We ran DFT (r2SCAN) on a regular Si-O bond near the interface of amorphous SiO2 on amorphous InGaZnO4 (model 2) (2.1 Å into the amorphous SiO2 from interface 1, total charge 0, reaction: Si-O + a free H atom → Si• + H-O) (remark: one path at one site in one model; an end point may not be fully relaxed; a higher saddle may be missing; more than one step, with one saddle converged; not checked against measurements) and found that its energy of the transition state relative to the neutral site alone and a free H atom is 0.79 eV.